Computed values

crystal, space group, case, functional, remark, result
alpha-quartz silica, P3221, "Si-site Sn paired with Cu at an interstitial site, charge +2, spin 1/2, about C1 symmetry, nucleus: O with 1 Si at 1.67 Å, 1 Sn at 1.97 Å and 1 Cu at 2.09 Å, 2.09 Å from the atom with the most spin", DFT-HSE06, -, Np↑ − Np↓ in the atom's PAW sphere 0.038 electrons
cubic PtAl2 (platinum dialuminide), Fm-3m, "fluorite-type structure, under a constant hydrostatic tension of 2 GPa, in tension along [100], other stresses relaxed, stress and strain counted from the hydrostatic state", DFT-r2SCAN, past the first instability in r2SCAN, dilatation at 25% applied strain in tension 5.5 %; dilatation at 27.5% applied strain in tension 6.4 %; dilatation at 30% applied strain in tension 7.3 %; dilatation at 32.5% applied strain in tension 8.4 %; dilatation at 35% applied strain in tension 9.8 %; dilatation at 37.5% applied strain in tension 11.0 %
gas-phase dissociative ionization e⁻ + Y(OH)(OiPr)2 → Y(OH)(OiPr) + OiPr⁺ (rearranged) + 2 e⁻, -, -, r2SCAN-D4//ωB97X-D3(BJ), not checked against measurements, thermodynamic threshold energy at 0 K 10.28 eV
orthorhombic ZrSi2 (zirconium disilicide), Cmcm, "C at a vacancy trap on the Zr sublattice, C next to 3 Si and 1 Zr, including the vacancy's formation, C taken from diamond, removed Zr referred to the pure element", PBEsol on rescaled r2SCAN geometries, not checked against measurements, solution energy E_sol excluding zero-point energy 5.37 eV
O2* → 2 O* on hfac-precovered Ir(211) (1.6 hfac nm⁻²), -, "1.82 nm² cell, hfac: hexafluoroacetylacetonate", harmonic transition-state theory on optB88-vdW//rev-vdW-DF2, the same calculation in rev-vdW-DF2 missed its lab check on clean surfaces' barriers; any barrier to entering the layer is left out, "log10 of the probability of reaction per impinging gas molecule at 300 °C, provided the layer does not block it 0.0"
reaction SiH2I2* → SiHI2* + H* on Si-terminated NbSi2(10-12) precovered with 3.9 N(CH3)2 per nm², -, 1.53 nm² cell, harmonic transition-state theory on r2SCAN+rVV10//rev-vdW-DF2, "the same calculation in rev-vdW-DF2 missed its lab check on clean surfaces' barriers; the surface itself rearranges; a bond is so stretched that an adsorbate may be little more than its pieces; the layer rearranges into a higher form than its reference, and a lower one may exist; an adsorbed state may be short-lived; only an estimate, as no saddle converged", "log10(k_rev/s⁻¹) at 300 °C, per site at unit coverages 3.0"
sublimation 1/2 Ag2(thd)2(PEt3)2(s) → AgC17H34O2P(g), -, "molecular crystal, space group P-1, 2 formula units per primitive cell", rev-vdW-DF2, this method missed its lab check on differences between like compounds; this functional's sublimation energies depend on the pseudopotentials, Δ_subH at 298 K 147.1 kJ/mol
(0001)-oriented wurtzite Al0.67Sc0.33N between shorted (111)-oriented platinum electrodes, -, "8 cation planes thick, ordered alloy with zigzag chains of the rarer cation, fcc Pt strained to fit the film, abrupt single-domain model, with 1 N removed and 1 O added for each outermost cation at its top interface, polarized toward the top interface, planes counted from the interface that the polarization points away from", r2SCAN+rVV10, not checked against measurements, "avg. cation Bader charge, cation plane no. 7 2.25 e; avg. cation Bader charge, cation plane no. 8 2.14 e"
cubic RhAl (rhodium aluminide), Pm-3m, "Bi solute, rich limits set by the pure elements or spontaneous vacancies, ignoring other compounds", RPBE on r2SCAN geometries, the same calculation in r2SCAN missed its lab check; may not be converged with the cell's size; this route is in doubt, "activation energy for Rh-vacancy-mediated diffusion at equilibrium under Rh-rich conditions, referenced to the most stable site 7.23 eV; Al-rich equilibrium activation enthalpy of diffusion via V_Rh, with its most stable site as the zero of energy 2.66 eV"
fragmentation Ta(CH3)NCl2(a) → TaNCl2(a) + CH3(a) on (10-11)-oriented ε-TaN with nitrogen termination, -, -, RPBE//rev-vdW-DF2, this method puts whole depositions too far uphill, "energy change of the surface reaction, each species adsorbed on its own -0.60 eV"
reaction Ni(iPr-amd)2* → Ni(iPr-amd)* + iPr-amd* on Al/Ni-terminated NiAl(110) precovered with 2.4 CH3 per nm², -, "1.64 nm² cell, iPr-amd: N,N'-diisopropylacetamidinate", r2SCAN+rVV10//rev-vdW-DF2, "the same calculation in rev-vdW-DF2 missed its lab check on clean surfaces' barriers; any barrier to entering the layer is left out; only an estimate, as no saddle converged", transition-state energy relative to the gas-phase reactant -2.10 eV
amorphous HfO2 with 6.7 OH groups/nm², -, "O atom (in C6H17HfN2O; bonded to H and Hf; donating an H bond to O) of the adsorbed product of the step O-Hf(NEtMe)3* + H2O → O-Hf(NEtMe)2(OH)* + HNEtMe (earlier: Hf(NEtMe)4 binds at O-H and loses NEtMe as HNEtMe), coverage 0.84 per nm²", PBEsol ΔSCF on r2SCAN+rVV10 geometries, "not checked against measurements; one small patch, and a learned potential made the glass; the product may have lower forms", O 1s CLS relative to O coordinated to 2 H in an isolated H2O molecule -4.67 eV
vitreous Ga2O3, -, "reaction Ga-O + HBr → Ga-Br + H-O of one molecule with one Ga-O bond, at one 2.01 Å bond picked as typical, with the attacked Ga bonded to 6 O, and the leaving O to 3 Ga at angles of 107° and 131° to the bond", r2SCAN+rVV10, this method missed its lab check on reaction energies; a learned potential made the glass; other bonds change too; the search is unsure in glasses with a metal; the molecule falls apart with no barrier, reaction energy relative to the gas-phase molecule and the pristine glass (negative = exothermic) 1.06 eV
monoclinic InGaZnO4 (IGZO), P2/m, "Zn-on-Ga antisite defect paired with the Ga vacancy, with its cations ordered, net spin 1 μB at charge -1 and 0 μB at charge -2", DD-r2SCAN, one charge is never the lowest (negative U); the spin is unsure; the pair isn't bound at some charges, total mass-weighted distortion ΔQ (-1/-2) 6.40 amu^½ Å; largest single-atom relaxation between charge states -1 and -2 0.64 Å
"clean In2O3(111) (bixbyite, space group Ia-3)", -, "surface O atom (bonded to 2 In, and to N of the adsorbate; 0.1 Å below the adsorbate-free surface's top heavy atom) beside reacted NF3 (split into NO (with O from the slab, on O) and 3 × F (on In)), coverage 0.56 per nm²", r2SCAN ΔSCF on r2SCAN+rVV10 geometries, "its lab check passed, but had no case like this; other products may be lower; less sure, as electrons probably drifted into a level that the hole pulls down", binding energy Eb of the oxygen 1s level with respect to the vacuum level of the surface without adsorbates (calibrated to one measured line) 537.30 eV; O 1s relative binding energy (substrate line set to zero) 2.37 eV; core-hole screening contribution to the O 1s BE shift relative to the substrate signal 0.42 eV
interstitial Zn near the interface of amorphous HfO2 on amorphous In3GaZn2O8, -, "2.9 Å into the amorphous HfO2 from interface 2, bonded to 5 O at charge +2", DFT-r2SCAN, one site in one model; shallow levels aren't counted, charge state stable throughout the band gap of amorphous In3GaZn2O8 2 e
reaction Ru(EtCp)2* → Ru(cyclo[C(CHCH3)CHCHCHCH])(EtCp)* + H* on Al-terminated RuAl(100) precovered with 2.5 CH3 per nm², -, 1.61 nm² cell, rev-vdW-DF2, this method missed its lab check on clean surfaces' barriers, "intrinsic activation energy of the surface step, from the adsorbed reactant 1.30 eV; change in transition-state energy from the clean surface, with both energies relative to the gas -0.20 eV"
"zb-AlN:Be,Zr with Be on 4.17% and Zr on 4.17% of cation sites", -, "stress-free, one quasi-random Al44Be2Zr2N48 cell", r2SCAN+rVV10, not checked against measurements, cell parameter a 4.379 Å
V_O–S complex near the Si(001)/HfO2 interface, -, "0.3 Å into the amorphous HfO2 from interface 1, the upper (001) face of Si against HfO2", DFT-r2SCAN, one site in one model; a metastable level in HSE06; includes a wider rearrangement of the stack; the same calculation in HSE06 missed its lab check, +2/+1 trap level above the silicon valence band edge 0.74 eV
reaction Al(CH3)2Cl* → Al(CH3)2* + Cl* on Al-terminated γ-TiAl(110) precovered with 17.5 Al per nm², -, 1.37 nm² cell, RPBE//rev-vdW-DF2, an adsorbed state may be short-lived, "intrinsic activation energy of the surface step, from the adsorbed reactant 0.30 eV"
the reaction CH3OH* → CH3* + OH* on Ru(10-15) precovered with 1.8 PhEt per nm², -, "1.69 nm² cell, PhEt: ethylbenzene", RPBE//rev-vdW-DF2, "only an estimate, as no saddle converged", activation barrier for the back reaction starting from separately adsorbed products 2.56 eV; transition-state energy relative to the gas-phase reactant 1.50 eV
an O vacancy near the interface of amorphous La2O3 on amorphous SiO2, -, "0.5 Å into the amorphous La2O3 from interface 1, at a site bonded to 2 La + 1 Si", DFT-HSE06, one site in one model; this method missed its lab check, "isotropic part of the 29Si hyperfine tensor at the atom with the largest spin, charge state +1 -587.1 MHz"
polar orthorhombic (Pca21) ZrO2 with Al on 3.12% of the cation sites and V on 3.12% of the cation sites, -, "stress-free, one quasi-random Zr30AlVO64 cell", DFT-HSE06, not checked against measurements, "Hill average of the bulk modulus, KH 182 GPa; Hill average of the shear modulus, μH 90 GPa"
In-Ga-O in the amorphous phase (In:Ga at. ratio 1:1), -, "O atom (neighbours Ga at 1.83 Å (which has 5 O), Ga at 1.88 Å (5 O), Ga at 1.99 Å (6 O); 2.65 Å from the defect) at interstitial H (charge -1; as H on metal; nearest metals Ga at 1.5 Å, In at 2.3 Å, Ga at 3.2 Å, In at 3.3 Å and Ga at 3.3 Å)", HSE06 ΔSCF on r2SCAN geometries, "not checked against measurements; a learned potential made the glass; usually not the lowest form at this charge; without the cell's charged background, about 0.2 eV higher per unit of positive charge", O 1s XPS binding energy shift vs. the mean over O atoms in the defect-free film 0.31 eV